DFT results

magnesium copper indium sulfide MgCuInS₃ (space group Cm) by HISS -> CBM effective mass 0.23 m_e
K₂MgGeTe₄ (space group I-42m) by DFT-HSE06 -> lowest q = 0 optical phonon frequency ν_opt (minus sign if imaginary) 55.31 cm^-1
MnIrCo₄ intermetallic (space group F-43m) by r2SCAN+rVV10 -> DOS within ~0.2 eV of EF 0.681 states/eV per atom, spin polarisation near the Fermi level -63.68 %, largest single-site spin moment (m_max) 3.770 μ_B
MgGa₂SiN₄ (space group Pmm2) by DFT-r2SCAN (remark: without LO-TO splitting) -> highest phonon wavenumber at q = 0 (without LO–TO splitting) 896 cm^-1
rubidium potassium oxide RbKO (space group F-43m) by DD-PBE0 -> E_onset (α = 10 μm⁻¹) 4.756 eV, optical reflectance for 589 nm light 6.808 %, optical constant n at 589 nm 1.706, extinction coefficient at 589 nm 0.000, optical constant n at 193 nm 0.890, extinction coefficient at 193 nm 0.039
cesium gallium telluride CsGaTe₂ (space group P4₂/m) by vdW-DF3-opt2 -> CBM effective mass 0.59 m_e
Al₅P₃As₂ (space group I-4m2) by PBE0 -> calculated lowest direct bandgap 3.030 eV
cesium yttrium telluride CsYTe₂ (space group P6₃/mmc) by PET-MAD-S 1.6 (machine-learned potential) -> lowest q = 0 optical phonon frequency ν_opt (minus sign if imaginary) 29.50 cm^-1, isotropic average of the lattice thermal conductivity tensor at 300 K 2.122 W m⁻¹ K⁻¹, in-plane (⊥ c) lattice thermal conductivity at 300 K 2.473 W m⁻¹ K⁻¹, c-axis phonon thermal conductivity κph at T = 300 K 1.420 W m⁻¹ K⁻¹, direction-averaged lattice contribution to the thermal conductivity at 300 K with every element isotopically pure 2.131 W m⁻¹ K⁻¹